{"compound": "ZnCdAl4O8", "space_group": "C2/m, no. 12", "method": "HISS", "elastic Debye temperature [K]": 719.9}
{"compound": "RbYSnBr6", "space_group": "P312, no. 149", "method": "GGA-PBEsol", "elastic Debye temperature [K]": 96.15}
{"compound": "InGaAlN3", "space_group": "Cm, no. 8", "method": "SevenNet-0 (machine-learned potential)", "elastic Debye temperature [K]": 546.1}
{"compound": "SrHOI", "space_group": "P63mc, no. 186", "method": "LDA", "elastic Debye temperature [K]": 218.7}
{"compound": "WTi3N4", "space_group": "Cmm2, no. 35", "method": "GGA-PBEsol", "elastic Debye temperature [K]": 775.1}
{"compound": "ScZrIn", "space_group": "I4mm, no. 107", "method": "GGA-PBEsol", "elastic Debye temperature [K]": 300.0}
{"compound": "CaScZn4", "space_group": "Pmmm, no. 47", "method": "HSE", "elastic Debye temperature [K]": 335.4}
{"compound": "W2MoSi6", "space_group": "Fmmm, no. 69", "method": "GGA-PBEsol", "elastic Debye temperature [K]": 656.2}
{"compound": "Sc2RuSn", "space_group": "P4/mmm", "method": "GGA-PBEsol", "elastic Debye temperature [K]": 290.4}
{"compound": "MgGeS3", "space_group": "R-3, no. 148", "method": "GGA-PBEsol", "elastic Debye temperature [K]": 393.6}
{"compound": "Li2Al2SeTe3", "space_group": "C2, no. 5", "method": "PET-MAD-S 1.6 (machine-learned potential)", "elastic Debye temperature [K]": 217.4}
{"compound": "Zn5STe4", "space_group": "I-4, no. 82", "method": "GGA-PBEsol", "elastic Debye temperature [K]": 242.2}